Simulation summary

Crystal, Space group, Theory, Electronic density of states N(EF) with SO coupling [per eV per atom]
MnSnSb, Fmmm, DFT (r2SCAN), 0.49